Simulation summary

When the reaction Ru(cymene)(chd)* + O* → Ru(cyclo[CH2CHCHCHCHCH])(cymene)* + OH* on Ru(10-15) (chd: 1,3-cyclohexadiene, cymene: p-cymene) is calculated with r2SCAN+rVV10//rev-vdW-DF2 (remark: the same calculation in rev-vdW-DF2 missed its lab check; the barrier may be far too high, as the path may not begin at the reactant's lowest pose), the reaction barrier referenced to the separately adsorbed reactants is 1.36 eV.